{"compound": "α-quartz SiO2(10-10) with 7.6 vicinal silanols per nm²", "system": "surface Si atom (bonded to 3 O, and to O of the adsorbate; 1.2 Å below the adsorbate-free surface's top heavy atom) beside adsorbed atomic O, coverage 0.76 per nm²", "method": "r²SCAN+rVV10", "remark": "at best metastable, as a reacted form is lower; a bond of the surface opens", "smallest bonded Si–O distance [Å]": 1.61, "largest bonded Si–O distance [Å]": 1.62, "d(Si–O_ads) [Å]": 1.66}